Calculated properties

CdBe4Te5 [I-4m2], (101) surface by r2SCAN+rVV10 (remark: may be polar) → surface energy σ 0.58 J m⁻²
Pd13Ge2 [P-1], (-211) surface by RPBE → surface energy σ 1.09 J m⁻²
kilchoanite (tricalcium disilicate) by DFT (r2SCAN) → formation energy per atom -3.31 eV/atom; vs lab value: Ca3Si2O7 (rankinite, P21/c): formation enthalpy = -3949 kJ/mol, or -3.4107 eV/atom (298.15 K)
Ba2AuZn3 [Fmmm] by DFT (r2SCAN) → formation energy per atom -0.40 eV/atom
rhombohedral TlBS₂ [R3̄m] by G0W0@r2SCAN (with r2SCAN's spin-orbit coupling added) → minimum vertical band gap from one-shot GW with spin-orbit coupling 2.81 eV, calculated energy of the minimum direct gap above E_g in G₀W₀ with SO coupling 0.14 eV
orthorhombic PdV₂₀Si₄C₇ [Cmm2] by DFT (r2SCAN) → formation energy per atom -0.48 eV/atom
InAsO3 [R3m] by hybrid DFT (HSE06) → mean atomic volume 15.6 Å³/atom
tetragonal Zn₂GeS₄ [I4̄2m] by PBEsol's harmonic phonons, and in part a learned potential's expansion of a structure that it relaxed and DFT didn't → zero-point vibrational correction to E_g -148 meV, total band-gap renormalisation at 300 K including zero-point motion -287 meV, dE_g/dT near 300 K -0.710 meV/K
monoclinic Zr₆Sb₂N [C2/m], (401̄) face by DFT (r2SCAN) → work function 4.09 eV
hexagonal GaYO₃ [P6₃cm] by DFT (r2SCAN) → high-frequency dielectric constant ε_∞ (r2SCAN) 3.90
tetragonal strontium nickel molybdate by DFT (r2SCAN) → incompressibility 154 GPa
monoclinic Cr₂Er₂C₃ [C2/m] by DFT (r2SCAN) → mean atomic volume 13.1 Å³/atom